Simulation summary

bare Cu(111), C atom (bonded to 3 H and Si; one of 3 alike) of intact adsorbed SiMe3(NH2), coverage 1.14 per nm² by r2SCAN on r2SCAN+rVV10 geometries => ground-state Bader charge of C -0.73 e, peak-to-peak variation of the initial-state carbon 1s shift among like atoms 0.12 eV
hydroxylated α-Al<sub>2</sub>O<sub>3</sub>(0001) (15.3 bridging OH/nm²), band of the Hf-Cl stretch of Cl bonded to Hf (one mode per cell) at the reacting site before the step O-H* + (O)2HfCl2* → (O)3HfCl* + HCl (earlier: HfCl4 binds at O-H and loses Cl as HCl, then the grafted group loses Cl as HCl to another O-H), A<sub>cell</sub> = 1.4 nm² by rev-vdW-DF2 => average interatomic distance in the bonds that stretch 2.415 Å
cubic Y2O3 in Ia-3, Fe on Y's site, on the 8a site with 6 O neighbours at a mean 2.28 Å by DD-RSH-CAM (remark: this method missed its lab check on levels) => full width at half maximum of the emission band at 300 K for hole capture at charge -1 0.76 eV
wurtzite aluminum nitride, pair made of a Sc atom occupying an Al lattice site and a Zr atom occupying an Al lattice site, lowest-energy configuration for each charge state by DD-r2SCAN (remark: not checked against measurements) => minimum eigenvalue of the elastic dipole tensor P(q = -1), electron chemical potential at the VBM (positive for a defect that expands the host) 7.2 eV, middle principal elastic dipole moment at charge -1, Fermi level at VBM (sign convention: positive expands the crystal) 34.6 eV, maximum eigenvalue of the elastic dipole tensor P<sub>ij</sub> for q = -1 and E<sub>F</sub> = E<sub>VBM</sub> (positive = expansive) 34.7 eV
zinc blende aluminum antimonide, Cl atom occupying a Sb lattice site, charge state 0, optimized geometry with off-center Cl, similar to an interstitial-vacancy complex by PBEsol (partly with r2SCAN force constants) + T-matrix (remark: not checked against measurements; rough, as a distortion around the defect is nearly unstable) => minimum resonant phonon-scattering frequency, sharp or broad, from the phase shifts δ(ω) 2.8 THz
Si(111):H (1 H per top Si), etch step (*Si)GeH2Cl + H2O(g) → *SiH + GeH2Cl(OH)(g) (H2O breaking the last Ge-Si back bond), 1.15 nm² slab model by rev-vdW-DF2//r2SCAN+rVV10 (remark: not checked against measurements) => adsorption energy E<sub>ads</sub> before reaction (negative = exothermic) -0.23 eV, energy of reaction for infinitely separated reactants and products 0.31 eV, reaction energy before product desorption (relative to isolated reactants) 0.12 eV, E<sub>des</sub> of the gaseous product 0.19 eV
HCO on Ru(0001) + 3.1 Me-amd/nm² precoverage, 1.59 nm² cell, Me-amd: N,N'-dimethylacetamidinate by rev-vdW-DF2 (remark: this method missed its lab check on clean surfaces; an adsorbed state may be short-lived) => formation energy referenced to gas-phase CH<sub>4</sub>, H<sub>2</sub>O and H<sub>2</sub> 1.37 eV
GaAs in F-43m, Au on Ga's site at the Ga core of the perfect 60° dislocation, Burgers vector 1/2⟨110⟩, line along ⟨110⟩, glide plane (111), core structure: glide set, with a 5/7 ring and a single period, one defect per 16.0 Å of line by dielectric-dependent r2SCAN hybrid on r2SCAN geometries (remark: the same calculation in r2SCAN missed its lab check in Si; includes the potential of a charged line, which depends on the cell) => binding energy to the dislocation (positive = attractive) for a mid-gap Fermi level, charge state -2 at the core and -1 in the bulk 1.60 eV
monoclinic zirconia, pair made of a Ti atom occupying a Zr lattice site and a native O interstitial, charge -1, spin 1/2, about C1 symmetry, nucleus: Zr with 7 O at 2.06 to 2.28 Å, 3.2 Å from the atom with the most spin by HSE06 (remark: this charge is never the stable one; the isotropic part is numerically unsure by about 3 MHz; the isotropic part lacks core polarization) => isotropic component of the ⁹¹Zr hyperfine tensor 6.54 MHz
bare monoclinic-phase HfO<sub>2</sub> (001) substrate, surface Hf atom (bonded to 7 O; 1.2 Å below the adsorbate-free surface's top heavy atom) beside reacted F2 (split into 2 × F (on Hf)), adsorbate coverage of 0.95 per nm² by r2SCAN on r2SCAN+rVV10 geometries (remark: the surface is metastable, as it has a lower form; other products may be lower) => ground-state Bader charge of Hf 2.62 e, atoms-in-molecules (AIM) charge on Hf with the core vacancy present and its charge counted 2.76 e
low-cristobalite SiO<sub>2</sub>(101) carrying 4.9 single (Q³) SiOH groups per 100 Å², reaction O-WF5* + H2Se → O-WF4(SeH)* + HF (co-reactant's ligand exchange; following O-H* + WF6 → O-WF5* + HF; the grafted W is bonded to one O of the surface), lateral cell size 1.63 nm² by transition-state theory on rev-vdW-DF2//r2SCAN+rVV10 (remark: r2SCAN+rVV10 missed its lab check on barriers; a higher saddle may lie on the way; the products lie above the transition state) => log_10 k(300 °C) for barrier crossing by the adsorbed reactant (k in s⁻¹) 1.7, log_10 k(400 °C) for barrier crossing by the adsorbed reactant (k in s⁻¹) 2.8
AlOs in Pm-3m, no. 221, freestanding 1.12-nm-thick (111)-oriented thin film, 13-atomic-layer slab with two Al-terminated surfaces by PBEsol + non-self-consistent spin-orbit coupling on rescaled r2SCAN geometries => electronic density of states at the Fermi energy, N(E<sub>F</sub>) 0.860 states/(eV atom)
initially clean anatase TiO<sub>2</sub>(001) after substitution of 3.1 O atoms per nm², each by 2 Br, A = 1.28 nm² per surface cell by r2SCAN+rVV10 (remark: a rebuilt layer, which a real surface needn't reach; from a provisional projection; the starting surface has a lower form) => mean Br-Ti ICOHP for added Br bonded to 1 Ti -4.12 eV, mean Br-Ti bond order (ICOBI) for added Br bonded to 1 Ti 0.96
amorphous In-Ga-Zn oxide (In:Ga:Zn = 1:1:2), 36 Zn atoms, defect-free, quenched sample 7 by r2SCAN (remark: not checked against measurements; a learned potential made the glass) => rms deviation of per-atom initial-state Zn 1s shifts from their mean 0.25 eV, most negative Zn 1s core-level binding-energy shift from the average (initial-state approximation) -0.47 eV, initial-state E<sub>B</sub>,max − ⟨E<sub>B</sub>⟩ for the Zn 1s level of these atoms 0.69 eV
SiO2 on Si0.5Ge0.5(001) strained to Si, Si atom (bonded to 3 O at 1.63 to 1.65 Å and 1 Si at 2.47 Å; 1.4 Å from the defect's centre; 5.9 Å into the amorphous SiO2 from the other interface) at an O vacancy (charge 0; 5.6 Å into the amorphous SiO2 from the interface) in a stack by r2SCAN ΔSCF on HSE06 geometries (remark: atoms' shifts narrowly missed their lab check; one small model of the interface; the alloy is an ordered stand-in; the frozen core made Si's shifts 12% too large in test molecules; includes this model's interface dipole) => Si 2p binding energy minus its average over interior sites of the Si<sub>0.5</sub>Ge<sub>0.5</sub> without the defect 3.64 eV
pseudomorphic Si0.5Ge0.5 on Si(001), Si vacancy (charge 0; 3.4 Å into the Si from the interface; nearest its centre are Si at 2.0 Å, Si at 2.1 Å and Si at 2.1 Å) in a stack by PBEsol on HSE06 geometries (remark: atoms' shifts narrowly missed their lab check; one small model of the interface) => defect-induced initial-state ΔE<sub>B</sub>(Si 2p) for one atom at a distance of 4.4 Å from the defect center -0.05 eV
V_O–2H complex near the SiO<sub>2</sub>/GaN(1-100) interface, 0.7 Å into the a-SiO<sub>2</sub> from interface 1 by HISS (remark: one site in one model; one charge is only metastable; the passivant doesn't stay bonded at the defect; includes a wider rearrangement of the stack; the same calculation in HSE06 missed its lab check) => ε(+3/+2) − E<sub>VBM</sub>, GaN -1.25 eV
the aqueous oxidation of the Si-H bond of Si(SiH3)2(OH)-H (a cluster model of silicon) by H2O2 with F⁻, 3 further explicit waters, etchant at 1 mol/L, its parts already together, multistep oxidation by ωB97M-V/C-PCM//B3LYP-D4 (remark: this method missed its lab check; in ωB97M-V/SMD it lies below a neighboring minimum, so is no barrier from that side) => ΔG‡(TS1) vs. separated reactants (Si–O formation + H transfer, 25 °C) 41.8 kJ mol⁻¹
oxygen vacancy (V_O) close to the interface between amorphous La<sub>2</sub>O<sub>3</sub> and amorphous HfO<sub>2</sub>, at a depth of 3.2 Å in amorphous HfO<sub>2</sub> from interface 1, 4-fold coordinated by Hf by HSE06 (remark: one site in one model; the glass itself may hold the carrier; the defect moves or rebonds away from this site; not converged with the cell's size; a lower structure may be missing; this method missed its lab check; includes rebonding) => mass-weighted structural difference between the equilibrium geometries in charge states +2 and 0 15.7 amu^½ Å
O-deficient, Mg-doped monoclinic HfO<sub>2</sub> (P21/c), 6.25% of cation sites holding Mg and 3.12% of O sites empty for charge neutrality, in-plane lattice fixed to the polar phase's (111) plane at -2% biaxial strain, most stable orientation of this phase, one Hf<sub>30</sub>Mg<sub>2</sub>O<sub>62</sub> special quasirandom structure by HSE06 on r2SCAN+rVV10 geometries (remark: not checked against measurements; the monoclinic phase is strongly distorted) => highest occupied energy level vs. that of the ferroelectric Pca2_1 film, aligned on the anions -0.09 eV, E<sub>CBM</sub> − E<sub>CBM</sub>(polar Pca21 film), aligned at the anions 0.06 eV
gaseous WF5(thf), name: pentafluoro(tetrahydrofuran)tungsten by ωB97M-V//ωB97X-D3(BJ) (remark: not checked against measurements) => adiabatic ionization energy 7.78 eV
amorphous In-Zn-O with In:Zn = 2:1, O atom (bonded to 2 In and 2 Zn; 3.48 Å from the defect) at two interstitial H from a split H2 (charge 0; as one H on metal and a hydroxyl; the metals nearest to either H are Zn at 1.7 Å, In at 2.1 Å, In at 2.6 Å, In at 2.8 Å and In at 2.9 Å) by r2SCAN (remark: such values missed their lab check; a learned potential made the glass) => nuclear quadrupole coupling constant C_Q of ¹⁷O 3.25 MHz, quadrupolar asymmetry parameter η<sub>Q</sub> 0.74
sinoite (disilicon dinitride oxide), pair made of an Al atom occupying a Si lattice site and a B atom occupying a Si lattice site, charge -1, spin 1/2, about C1 symmetry, nucleus: B with 1 O at 1.46 Å and 3 N at 1.57 to 1.62 Å, part of the defect, 1.62 Å from the atom with the most spin by r2SCAN on HSE06 geometries => C<sub>Q</sub>(¹¹B) 0.47 MHz, net spin within the atom's Voronoi cell -0.014 electrons
adsorbate-free Ti(0001), C atom (in C3H7O; bonded to H, O and 2 C) of reacted iPrOH (split into C3H7O (on Ti) and H (on Ti)), adsorbate coverage of 0.84 per nm² by r2SCAN ΔSCF on r2SCAN+rVV10 geometries (remark: not checked against measurements; other products may be lower) => core-level C 1s binding-energy shift (relative to C bonded to H, O and 2 C in gaseous iPrOH, after adding the adsorbate-free surface's work function) -0.91 eV, initial-state part of the C 1s shift (relative to C bonded to H, O and 2 C in gaseous iPrOH, after adding the adsorbate-free surface's work function) 1.71 eV, final-state (screening) part of the C 1s shift (relative to C bonded to H, O and 2 C in gaseous iPrOH, after adding the adsorbate-free surface's work function) -2.62 eV